Calculated properties

Calculations on the WC-type ZrTe(11-20)/cubic GaP(111)B interface with r2SCAN+rVV10 (remark: this method failed a lab check: work of separation) yield an interface separation energy of 1.64 J/m².
With r2SCAN+rVV10, we obtain for Fm-3m RbCl(100) on P42/mmc PtS(100) an interface separation energy of 0.59 J/m², a shortest nearest-neighbour distance across the interface of 2.38 angstrom and an interfacial dipole shift of -1.65 eV.
With r2SCAN+rVV10, we obtain for InAs (110) on top of LaCrO3 (001) an interface separation energy of 0.97 J/m², a shortest nearest-neighbour distance across the interface of 2.15 angstrom and an interfacial dipole shift of 0.51 eV.
With r2SCAN+rVV10, we obtain for R-3m Ba3P2O8(0001) on P-3m1 La2O2Se(0001) an interface separation energy of 0.44 J/m², a shortest nearest-neighbour distance across the interface of 2.55 angstrom and an interfacial dipole shift of -2.07 eV.